crystal  space group  system  theory  ⟨mh*⟩ (G₀W₀) [m_0]  expt.
SnCa2GeTe4  Cm  start: r²SCAN, carriers: holes  G₀W₀@r2SCAN, with spin-orbit coupling where it matters, averaged at 300 K, over all directions  0.15  -
carborundum (SiC)  P63  start: r²SCAN, carriers: holes  G₀W₀@r2SCAN, with spin-orbit coupling where it matters, averaged at 300 K, over all directions  0.65  SiC (α, P63mc): hole mass 1 m_e (weighted average)